Calculated properties

At the r²SCAN level, cadmium at the indium position in Al2GaInO6 (R-3) (1 of 4 replaced) shows a substitution energy of 3.25 eV.